orthorhombic Pd₈AuSn₂ (Immm); DFT (PBEsol); ΔH_f -0.36 eV per atom
Tl₄InI₅, (010)-oriented slab, approx. thickness 10 Å, Ag instead of the outermost In; DFT (PBEsol); computed E_g^dir 1.888 eV
SiSn (I-4m2), Ge substituting for Sn (next to 4 Sn), 10% Ge; MGGAC; average DOS within approximately ±0.4 eV of the Fermi level 0.018 states/eV per atom
(0 1 0)-oriented monoclinic Rb₄IrO₄ surface (C2/m), 12.9 Å thin film; DFT (PBEsol) (remark: doubtful: two programs disagree under PBEsol); maximum local spin moment 1.201 Bohr magnetons
(0 1 0)-oriented monoclinic Y₆AsSb₅ surface (C2/m), 19.3 Å thin film; hybrid DFT (HSE06) (remark: doubtful: it includes the strain energy of another functional's geometry); surface energy σ 1.09 J/m2
SrAgZnSi2 (I-4m2); MACE-MPA-0 (machine-learned potential); cell volume per atom 20.0 Å³/atom
(1 1 0)-oriented tetragonal Mg₅ZnGa₄ surface (P4/mmm), 9.3 Å thin film; DFT (LDA); average DOS within approximately ±0.2 eV of the Fermi level 0.418 states/eV per atom
Ti3Nb2Ru5 (P4/mmm); DFT (LDA); average DOS within approximately ±0.2 eV of the Fermi level 0.721 states/eV per atom
orthorhombic Cd₄ZnSe₂Te₃ (Imm2); MACE-MPA-0 (machine-learned potential); ΔH_f -0.54 eV per atom
VTlF₂, (11-20)-oriented slab, ≈10-Å-thick layer with the outermost Tl substituted by In, indices in the ordered crystal's lattice basis; PBEsol+DMFT; computed energy gap 0.00 eV
hexagonal Ti₄InN₂S (P-6m2), point defect V(S)×, supercell of 32 atoms; AM05; average DOS within approximately ±0.4 eV of the Fermi level 0.569 states/eV per atom
tetragonal ZrVMoGa₄ (I-4m2); DFT (PBEsol); bulk modulus B_0 156 GPa
rhombohedral Pd₃NiSb₈ (R-3); DFT (PBEsol); bulk modulus B_0 103 GPa
trigonal Pb₂CdSeTe₂ (P-3m1), point defect V(Te)×, supercell of 24 atoms; hybrid DFT (HSE06); mean radial displacement of the defect's first coordination shell (positive outward) -0.027 Å; maximum host-atom displacement Δr_max 0.449 Å
TaNi2Al5 (I4/mmm); PET-OMat-S (machine-learned potential); lowest optical phonon frequency at Γ (imaginary shown as negative) 124.8 1/cm
orthorhombic potassium bisulfide (KHS) (Pmc2₁), point defect Se(S) (site 2 of 2), 1 out of 8; DFT (PBEsol); substitution energy E_sub 0.36 eV
orthorhombic antimony(III) selenide, two-dimensional structure, layer number N = 1; rev-vdW-DF2 (remark: doubtful); cleavage energy 0.46 J/m2
monoclinic BaGaTaO₅ (C2/c); DFT (PBEsol); electron effective mass 0.63 m₀
tetragonal ZrTaNb₂ (P4/mmm), point defect V(Zr)×, supercell of 32 atoms; DFT (r2SCAN); mean radial displacement of the defect's first coordination shell (positive outward) -0.100 Å; maximum host-atom displacement Δr_max 0.258 Å
monoclinic Sn₄Ge₃Si₃ (Cm), point defect Bi(Ge) (site 1 of 3), 1 out of 9; DFT (r2SCAN); average DOS within approximately ±0.4 eV of the Fermi level 0.175 states/eV per atom
tetragonal Mg₅GaSn (P4/mmm), point defect Cd(Ga), 1 out of 8; hybrid DFT (HSE06); substitution energy E_sub 0.44 eV
alpha-tin(II) oxide, point defect P(Sn), 1 out of 16; rev-vdW-DF2; substitution energy E_sub 1.14 eV
tetragonal Co₄AgAl₅ (P4/mmm); PET-OMat-S (machine-learned potential); lowest optical phonon frequency at Γ (imaginary shown as negative) 61.52 1/cm
hexagonal Ti₃Sn, point defect Na(Sn), 1 out of 6; hybrid DFT (HSE06); substitution energy E_sub 4.12 eV